Simulation summary

At the HSE06 hybrid DFT level, the (110) surface of GdHg [Pm-3m] (15.7 Å film) shows a calculated energy band gap of 0.00 eV.
According to HISS, the ScRh6Ga5(010) surface [Cmmm] (t_film = 19.2 Å) has a calculated energy band gap of 0.00 eV.
According to HISS, Sc3RhIn3Sn2 [P-62m] has a calculated energy band gap of 0.00 eV.
At the GGA-PBEsol level, Ba2SrMnSO5 [I4mm] (remark: doubtful: the gap is so narrow that the bands may be crossed or inverted) shows a calculated energy band gap of 0.06 eV.
At the HISS level, the (110) surface of Y3Te2Se [I4/mmm] (5.9 Å film) shows a calculated energy band gap of 0.00 eV.
According to r2SCAN+rVV10, a sheet of Ni2BiS [Pmma] (1 layer) has a calculated energy band gap of 0.00 eV.
According to PBEsol+D3, the ordered Cd0.4Hg0.6Te(100) surface [Imm2] (t_film = 9.2 Å) has a calculated energy band gap of 1.11 eV.
According to HISS, InGa3AsSb3 [R3m] has a calculated energy band gap of 0.00 eV.
At the mBEEF level, the alpha-tellurium dioxide(100) surface [P41212] (t_film = 12.1 Å) shows a calculated energy band gap of 3.29 eV. Experiment gives bulk TeO2 (P41212) an optical gap of 3.5 eV.
According to r2SCAN+rVV10, the Pb3Sn3S2Se4(10-10) surface [P-3m1] (t_film = 3.6 Å) has a calculated energy band gap of 0.92 eV.
According to r2SCAN meta-GGA, the Ba3Al2Ge4(010) surface [C2/m] (t_film = 4.3 Å) has a calculated energy band gap of 0.00 eV.
According to HISS+SOC, the Mg2Zn3S4Se(010) surface [Cm] (t_film = 5.9 Å) has a calculated energy band gap of 4.11 eV.